First-principles data

Task: estimate the r²SCAN result for tetragonal Sr2BaPBi (space group P4/mmm).
Answer: ΔEf -1.09 eV atom⁻¹

Q: What does GGA-PBEsol give for tetragonal TaV2Ge2 (space group P4/mbm) (+2% uniaxial strain along [100])?
A: The R(589 nm) is 53.95 %, the refractive index at 589 nm is 3.274, the refractive index at 193 nm is 2.123 and the extinction coefficient at 193 nm is 2.767.